{"formula": "amorphous In2O3", "case": "defect-free", "xc": "DFT (r2SCAN)", "remark": "such values missed their lab check; a learned potential made the glass", "mean ¹⁷O QCC magnitude (C_Q, average of 4 quenched configurations) [MHz]": 3.10, "site-averaged absolute NQCC (C_Q) of O-17, minimum among 4 quenched structures [MHz]": 2.94, "average magnitude of the ¹⁷O quadrupole coupling constant C_Q, highest of 4 melt-quenched structures [MHz]": 3.32, "scatter (1σ) of the mean size of the quadrupole coupling C_Q of ¹⁷O (over 4 quenched samples) [MHz]": 0.16}
{"formula": "amorphous oxide of In and Ga in the atomic ratio 1:1", "case": "108 O atoms, defect-free, quenched sample 4", "xc": "DFT (r2SCAN)", "remark": "such values missed their lab check; a learned potential made the glass", "site-averaged absolute value of C_Q for ¹⁷O (all O sites) [MHz]": 4.43, "average magnitude of C_Q(¹⁷O) for the 75 O atoms bonded to 3 metals [MHz]": 5.12, "average magnitude of C_Q(¹⁷O) for the 31 O atoms bonded to 4 metals [MHz]": 2.67}
{"formula": "a-InGaZnO4 cooled at a rate of 270 × 10¹² K/s", "case": "96 O atoms, defect-free, quenched sample 4", "xc": "LAK on r²SCAN geometries", "remark": "such values missed their lab check; a learned potential made the glass", "site-averaged absolute value of C_Q for ¹⁷O (all O sites) [MHz]": 3.28, "average magnitude of C_Q(¹⁷O) for the 40 O atoms bonded to 3 metals [MHz]": 4.50, "average magnitude of C_Q(¹⁷O) for the 55 O atoms bonded to 4 metals [MHz]": 2.42}
{"formula": "amorphous In-Ga-Zn oxide (In:Ga:Zn = 2:1:1)", "case": "defect-free", "xc": "LAK on r²SCAN geometries", "remark": "such values missed their lab check; a learned potential made the glass", "mean ¹⁷O QCC magnitude (C_Q, average of 7 quenched configurations) [MHz]": 3.31, "site-averaged absolute NQCC (C_Q) of O-17, minimum among 7 quenched structures [MHz]": 3.11, "average magnitude of the ¹⁷O quadrupole coupling constant C_Q, highest of 7 melt-quenched structures [MHz]": 3.53, "scatter (1σ) of the mean size of the quadrupole coupling C_Q of ¹⁷O (over 7 quenched samples) [MHz]": 0.17, "mean size of the quadrupole coupling C_Q of ⁶⁷Zn (mean over 7 quenched samples) [MHz]": 23.0, "mean size of the quadrupole coupling C_Q of ⁶⁷Zn (lowest of 7 quenched samples) [MHz]": 20.3}
{"formula": "amorphous indium gallium zinc oxide with an atomic ratio of In:Ga:Zn = 5:1:3", "case": "96 O atoms, defect-free, quenched sample 3", "xc": "HSE06 on r²SCAN geometries", "remark": "such values missed their lab check; a learned potential made the glass", "site-averaged absolute value of C_Q for ¹⁷O (all O sites) [MHz]": 3.07, "average magnitude of C_Q(¹⁷O) for the 31 O atoms bonded to 3 metals [MHz]": 4.51, "average magnitude of C_Q(¹⁷O) for the 65 O atoms bonded to 4 metals [MHz]": 2.38}
{"formula": "amorphous indium gallium zinc oxide with an atomic ratio of In:Ga:Zn = 10:1:1", "case": "defect-free", "xc": "r²SCAN with semicore states", "remark": "such values missed their lab check; a learned potential made the glass", "mean ¹⁷O QCC magnitude (C_Q, average of 4 quenched configurations) [MHz]": 3.04, "site-averaged absolute NQCC (C_Q) of O-17, minimum among 4 quenched structures [MHz]": 2.94, "average magnitude of the ¹⁷O quadrupole coupling constant C_Q, highest of 4 melt-quenched structures [MHz]": 3.15, "scatter (1σ) of the mean size of the quadrupole coupling C_Q of ¹⁷O (over 4 quenched samples) [MHz]": 0.09, "mean size of the quadrupole coupling C_Q of ⁶⁷Zn (mean over 4 quenched samples) [MHz]": 21.8, "mean size of the quadrupole coupling C_Q of ⁶⁷Zn (lowest of 4 quenched samples) [MHz]": 15.8}
{"formula": "amorphous indium gallium zinc oxide with an atomic ratio of In:Ga:Zn = 2:2:1", "case": "98 O atoms, defect-free, quenched sample 7", "xc": "DFT (r2SCAN)", "remark": "such values missed their lab check; a learned potential made the glass", "site-averaged absolute value of C_Q for ¹⁷O (all O sites) [MHz]": 3.81, "average magnitude of C_Q(¹⁷O) for the 55 O atoms bonded to 3 metals [MHz]": 4.76, "average magnitude of C_Q(¹⁷O) for the 43 O atoms bonded to 4 metals [MHz]": 2.60}
{"formula": "amorphous indium gallium zinc oxide with an atomic ratio of In:Ga:Zn = 1:1:4", "case": "84 O atoms, defect-free, quenched sample 4", "xc": "DFT (r2SCAN)", "remark": "such values missed their lab check; a learned potential made the glass", "site-averaged absolute value of C_Q for ¹⁷O (all O sites) [MHz]": 3.07, "average magnitude of C_Q(¹⁷O) for the 23 O atoms bonded to 3 metals [MHz]": 4.62, "average magnitude of C_Q(¹⁷O) for the 61 O atoms bonded to 4 metals [MHz]": 2.49}